compound & system & functional & remark & result \\
\hline
surface-hydroxylated m-HfO$_{2}$($\bar{1}$11) (2.3 OH_t and 2.3 OH_br per nm²) & surface O atom (bonded to 3 Hf, and to Hf of the adsorbate; 2.1 Å below the adsorbate-free surface's top heavy atom) beside the adsorbed product of the step O-H* + (O)2Hf(NMe2)2* → (O)3Hf(NMe2)* + HNMe2 (earlier: Hf(NMe2)4 binds at O-H and loses NMe2 as HNMe2, then the grafted group loses NMe2 as HNMe2 to another O-H), surface coverage 0.76 nm⁻² & HSE06 ΔSCF on r2SCAN+rVV10 geometries & its lab check passed, but had no case like this; the product may have lower forms & core-level O 1s binding energy (from the vacuum level of the adsorbate-free surface, calibrated to one measured line) 534.76 eV; core-level O 1s binding-energy shift (relative to the substrate's own line) -0.44 eV \\
α-quartz SiO2(0001) with 9.7 geminal silanols per nm² & surface O atom (bonded to H and Si; accepting an H bond from O, donating an H bond to O; 0.3 Å below the surface's top heavy atom; one of 14 alike) & r2SCAN ΔSCF on r2SCAN+rVV10 geometries & its lab check passed, but had no case like this & core-level O 1s binding energy (from the vacuum level, calibrated to one measured line) 538.32 eV; core-level O 1s binding-energy shift (relative to the substrate's own line) 0.31 eV; initial-state part of the O 1s shift (relative to the substrate's own line) -0.09 eV; final-state (screening) part of the O 1s shift (relative to the substrate's own line) 0.40 eV \\
monoclinic HfO$_{2}$(010) slab contacted on both sides by TiN(001) & O atom (bonded to 1 Hf at 1.94 Å, 1 Ti at 2.00 Å and 1 Y at 2.10 Å; bonded to the added Y; 1.9 Å into the monoclinic HfO2(010) from the electrode's outer plane) at Y on Hf's site (2.8 Å into the monoclinic HfO2(010) from the electrode's outer plane) in a stack & r2SCAN ΔSCF & atoms' shifts narrowly missed their lab check; one small model of the interface; the stack has a lower, rebuilt form; the oxide's binding energies are probably too high & core-level O 1s binding energy (from the Fermi level, calibrated to one measured line) 530.44 eV \\
amorphous Al$_{2}$O$_{3}$ film between (110)-oriented molybdenum electrodes & O atom (bonded to 2 Al at 1.70 to 1.80 Å and 1 Mo at 2.37 Å; 2.4 Å into the amorphous Al2O3 from the electrode's outer plane) in a stack & PBEsol ΔSCF on r2SCAN geometries & atoms' shifts narrowly missed their lab check; one small model of the interface; the stack has a lower, rebuilt form; the oxide's binding energies are probably too high & core-level O 1s binding energy (from the Fermi level, calibrated to one measured line) 530.80 eV \\
amorphous InGaZnO4 with 6.9 OH per nm² & surface O atom (bonded to H and Ga, and to Zr of the adsorbate; 0.7 Å below the adsorbate-free surface's top heavy atom) beside intact adsorbed ZrCl4, coverage 0.86 per nm² & HSE06 ΔSCF on r2SCAN+rVV10 geometries & its lab check passed, but had no case like this; one small patch, and a learned potential made the glass; the surface is metastable, as it has a lower form; a bond of the surface opens & core-level O 1s binding energy (from the vacuum level of the adsorbate-free surface, calibrated to one measured line) 536.80 eV; core-level O 1s binding-energy shift (relative to the substrate's own line) 2.26 eV \\
bare IrO2(110) & surface O atom (bonded to 3 Ir; 2.4 Å below the surface's top heavy atom; one of 6 alike) & r2SCAN ΔSCF on r2SCAN+rVV10 geometries & its lab check passed, but had no case like this; the thin slab distorts & core-level O 1s binding energy (from the Fermi level, calibrated to one measured line) 529.68 eV; core-level O 1s binding-energy shift (relative to the substrate's own line) -0.40 eV; initial-state part of the O 1s shift (relative to the substrate's own line) -0.31 eV; final-state (screening) part of the O 1s shift (relative to the substrate's own line) -0.09 eV \\
a-Al$_{2}$O$_{3}$ (7.2 OH/nm²) & surface O atom (bonded to H and 2 Al; donating an H bond to O; 2.5 Å below the adsorbate-free surface's top heavy atom) beside intact adsorbed GaCl3, surface coverage 0.90 nm⁻² & HSE06 ΔSCF on r2SCAN+rVV10 geometries & its lab check passed, but had no case like this; one small patch, and a learned potential made the glass; the surface is metastable, as it has a lower form; a bond of the surface opens & core-level O 1s binding energy (from the vacuum level of the adsorbate-free surface, calibrated to one measured line) 537.98 eV; core-level O 1s binding-energy shift (relative to the substrate's own line) 1.98 eV \\
O-enriched TiN(001)/monoclinic ZrO$_{2}$(010)/TiN(001) heterostructure (O excess of 5.5 nm⁻²) & O atom (bonded to 1 Ti at 1.93 Å and 2 Zr at 2.04 to 2.17 Å; 1.9 Å into the monoclinic ZrO2(010) from the electrode's outer plane) in a stack & r2SCAN ΔSCF & atoms' shifts narrowly missed their lab check; one small model of the interface; the oxide's binding energies are probably too high & core-level O 1s binding energy (from the Fermi level, calibrated to one measured line) 530.09 eV \\